First-principles data

Within r2SCAN+rVV10, Sr5LaSn4O14 (Cm, monoclinic) is found to have a surface energy of the lowest termination of the easiest face of 0.57 J/m². Within GGA-PBEsol, KY4Th3As6Te2 (R-3m, rhombohedral) is found to have a surface energy of the lowest termination of the easiest face of 0.46 J/m² and a work function of the lowest termination of the easiest face of 1.14 eV. Within r²SCAN, TiNb2C2 (C2/c, monoclinic) is found to have a surface energy of the lowest termination of the easiest face of 2.01 J/m² and a work function of the lowest termination of the easiest face of 3.84 eV. Within r²SCAN, Ba5Ta6O18 (P4/mmm, tetragonal) is found to have a surface energy of the lowest termination of the easiest face of 0.48 J/m². Within r2SCAN+rVV10, RaAc11Sb4Te8 (P-3m1, trigonal) is found to have a surface energy of the lowest termination of the easiest face of 0.57 J/m² and a work function of the lowest termination of the easiest face of 2.55 eV. RaAl3Si (P4/nmm, tetragonal) was studied in r²SCAN, where its surface energy of the lowest termination of the easiest face equals 0.45 J/m² and its work function of the lowest termination of the easiest face equals 1.86 eV. Sc2CO (R-3m, rhombohedral) was studied in r²SCAN, where its surface energy of the lowest termination of the easiest face equals 1.29 J/m² and its work function of the lowest termination of the easiest face equals 3.30 eV. Within r²SCAN, KY2Th6Al14Te2 (R-3m, rhombohedral) is found to have a surface energy of the lowest termination of the easiest face of 0.44 J/m² and a work function of the lowest termination of the easiest face of 1.04 eV. Sr2Ir3Ga (R-3m, rhombohedral) was studied in r²SCAN, where its surface energy of the lowest termination of the easiest face equals 0.38 J/m² and its work function of the lowest termination of the easiest face equals 2.42 eV. Within r2SCAN+rVV10, CsTa4Ru7Ge2As4 (I-4m2, tetragonal) is found to have a surface energy of the lowest termination of the easiest face of 0.26 J/m² and a work function of the lowest termination of the easiest face of 1.76 eV. Within r²SCAN, Mn4AlB5 (Cmcm, orthorhombic) is found to have a surface energy of the lowest termination of the easiest face of 1.83 J/m², a work function of the lowest termination of the easiest face of 4.00 eV and a share of Al in the easiest face as seen from above of 87 %. Within r²SCAN, CsZr4Ga2Sb2 (Cmmm) is found to have a surface energy of the lowest termination of the easiest face of 0.27 J/m² and a work function of the lowest termination of the easiest face of 1.73 eV. Within r²SCAN, Y5Si3 (P6_3/mcm, hexagonal) (element: Si) is found to have a surface energy of the lowest termination of the easiest face of 1.18 J/m² and a share of Si in the easiest face as seen from above of 38 %. Ba3PdAu2Al9 (P4/nmm, tetragonal) was studied in r²SCAN, where its surface energy of the lowest termination of the easiest face equals 0.37 J/m² and its work function of the lowest termination of the easiest face equals 2.02 eV. SrYSc4Ga2Si2S2 (Pmmn, orthorhombic) was studied in r²SCAN, where its surface energy of the lowest termination of the easiest face equals 0.40 J/m² and its work function of the lowest termination of the easiest face equals 1.48 eV. Within r²SCAN, Mn5AlB6 (Pmmm, orthorhombic) is found to have a surface energy of the lowest termination of the easiest face of 1.68 J/m², a work function of the lowest termination of the easiest face of 4.13 eV and a share of Al in the easiest face as seen from above of 87 %.